First-principles data

m-hafnium dioxide, Sn incorporated on the Hf sublattice complexed with C incorporated on the O sublattice, at the O site with 3 Hf neighbors (average distance 2.08 Å), spin moment 1 μB in the +1 charge state and 2 μB in the 0 charge state by DFT (r2SCAN) (remark: one charge is never the lowest (negative U); the spin is unsure; one vibration describes it poorly; from an extrapolated curve; such barriers missed their lab check, and real ones can be far lower) -> classical capture barrier from the configuration-coordinate curves (electron capture at charge +1) 0.43 eV, Marcus capture barrier (electron capture at charge +1) 0.04 eV